Computed values

When Fr9Bi2Sb (Immm) is calculated with PET-MAD-S 1.6 (machine-learned potential) (remark: doubtful: it relaxed to a cell whose proportions differ from the given one's by over 8%), the volume per atom is 60 Å^3/atom.
When an ultrathin sheet of niobium disulfide is calculated with WC, the minimum optical phonon frequency ω_min at the Γ point (imaginary modes negative) is 217.1 cm^-1.
We ran DFT-LDA on Pb4H8N2S2 (C2/c) (remark: doubtful: it includes the strain energy of another functional's geometry) and found that its formation energy per atom is 0.0 eV atom⁻¹.
We ran optB88-vdW on LuB2C2 (P4/mbm) and found that its density of states within about 0.2 eV of the Fermi energy is 0.164 states/eV per atom.
When CH7P7O4 (Pc) is calculated with HSE06+D3(BJ), the conduction-band effective mass is 2.46 mₑ.
When GaAl4N2P3 (I-4m2) (-0.5% axial strain in the [001] direction) is calculated with r²SCAN, the calculated band gap E_g is 0.3 eV.
We ran TM on barium titanium sulfide (Pm-3m) and found that its formation energy per atom is -1.8 eV atom⁻¹.
When zinc sulphide (P3m1) is calculated with GGA-PBEsol, the formation energy per atom is -0.8 eV atom⁻¹. In experiments on ZnS (zincblende, F-43m), the formation enthalpy is -206 kJ/mol (298.15 K).
When HfTiNbPb (P4mm) is calculated with GGA-PBEsol, the density of states within about 0.2 eV of the Fermi energy is 0.703 states/eV per atom, the average Fermi velocity is 3.744 10⁵ m/s, the isotropic shear modulus μ (Hill approximation) is 52.27 GPa, the VRH-averaged elastic modulus E is 137.1 GPa, the elastic stiffness c11 is 177.5 GPa and the elastic stiffness c12 is 106.8 GPa.
We ran DFT-LDA on TiWPt2Al4 (Pmm2) and found that its density of states within about 0.2 eV of the Fermi energy is 0.530 states/eV per atom.
When PbCdSn2Se4 (P2/m) is calculated with r²SCAN, the isotropic shear modulus μ (Hill approximation) is 25.97 GPa, the VRH-averaged elastic modulus E is 67.42 GPa, the Poisson's ratio from the Hill-averaged bulk and shear moduli is 0.298, the longitudinal wave velocity of the polycrystalline aggregate is 3.654 km s⁻¹, the v_t (polycrystal) is 1.960 km s⁻¹ and the Θ_D (elastic) is 217.8 K.
When Ca3V2O7 (I4/mmm) is calculated with vdW-DF-cx (remark: doubtful: it includes the strain energy of another functional's geometry), the formation energy per atom is -3.1 eV atom⁻¹.